First-principles data

compound & space group & method & remark & energy difference ΔE with respect to the Pmmn arrangement having 0% dissimilar-atom pairs [meV atom⁻¹] \\
\hline
Ca$_{2}$PdIrIn & Pnma, orthorhombic & BEEF-vdW & doubtful: it includes the strain energy of another functional's geometry & 15.16 \\